First-principles data

Calculations on Mg2Te3Zn (No. 9) (gap: HSE06, wavelength: 440, thickness: 500) with r²SCAN yield a calculated Kane energy of the transition across the least direct gap of 12.68 eV. Calculations on the (112) surface of Ga3NdZn (No. 107) with r²SCAN yield a surface energy of 0.77 J/m2. Calculations on CaO3Sn2 (No. 62) with HSE06, on the structure from r²SCAN+rVV10 yield an electronic permittivity in HSE06 of 5.31. With Boltzmann equation in r²SCAN, with Sn's mass set to 69.7, we obtain for LuO6SbSn (No. 149) (temperature: 300, grain: 20, mass of: Sn, mass: 69.7) a share of the lattice thermal conductivity that is tunnelling between modes at 300 K by the Boltzmann equation in r2SCAN, with one element's mass changed of 1.29 %, a share of the heat-carrying phonons' scattering that is by four-phonon collisions at 300 K by the Boltzmann equation in r2SCAN, with one element's mass changed of 3.5 %, a free path beyond which half of the heat is carried at 300 K by the Boltzmann equation in r2SCAN, with one element's mass changed of 77.0 nm, a lattice thermal conductivity along a at 300 K by the Boltzmann equation in r2SCAN, with one element's mass changed of 14.56 W/(m K), a lattice thermal conductivity along b at 300 K by the Boltzmann equation in r2SCAN, with one element's mass changed of 14.56 W/(m K) and a lattice thermal conductivity along c at 300 K by the Boltzmann equation in r2SCAN, with one element's mass changed of 12.18 W/(m K). With the tool for HSE06 with many-body dispersion, we obtain for Nb3Se2 (No. 139) (scheme: MBD-FI, parts: layers) an exfoliation energy in HSE06 without a dispersion term of -0.9 meV/Å². Calculations on InS3Sc (No. 36) with HSE06 yield a calculated least direct gap of 2.88 eV. With r²SCAN, we obtain for the (110) surface of Ge3PtSc4 (No. 25) a surface energy of 1.13 J/m2. With r²SCAN+rVV10, from the optical spectrum, we obtain for Cd4NaO5 (No. 71) a plasma energy of the free electrons of 2.24 eV. Calculations on the (041) surface of Fe7Ni5 (No. 65) with r²SCAN yield a surface energy of 2.45 J/m2. With strained cells' stresses (r²SCAN+rVV10), we obtain for AgAlCd2Se4 (No. 121) a longitudinal modulus, as AMSET was given it of 78 GPa. Calculations on the (100) surface of LaLuO3 (Pnma) with r²SCAN yield an ionization energy of 5.46 eV. Calculations on the (11-20) surface of Mn6SmSn6 (No. 191) with r²SCAN yield a work function of 3.93 eV. With r²SCAN+rVV10, we obtain for O3-LiS2Ti (remark: the magnetic order is undecided) a net moment of 0.23 μB/atom. Calculations on Al2GeTe (No. 122) with DD-RSH-CAM with spin-orbit coupling yield a calculated excess of the least direct gap over the band gap by DD-RSH-CAM of 0.00 eV. With r²SCAN, we obtain for WC-type SeZr a root-mean-square Fermi velocity of 3.23 10⁵ m/s, a plasma frequency along a of 0.99 eV, a plasma frequency along b of 0.99 eV and a plasma frequency along c of 1.18 eV. With Boltzmann equation in the hybrid HSE06+D3, we obtain for HAsO3 (P21/c) (remark: relaxed again to an a axis 12% shorter than its try's) a ratio of the best direction's lattice thermal conductivity to the worst's at 300 K by the Boltzmann equation in HSE06 of 10.35, a share of the lattice thermal conductivity that is tunnelling between modes at 300 K by the Boltzmann equation in HSE06 of 5.00 %, a mean width of the phonons, as a share of their frequency, at 300 K by the Boltzmann equation in HSE06 of 3.70 %, a lattice thermal conductivity in its worst direction at 300 K by the Boltzmann equation in HSE06 of 1.54 W/(m K) and a mean lattice thermal conductivity in HSE06 at 300 K of 6.69 W/(m K).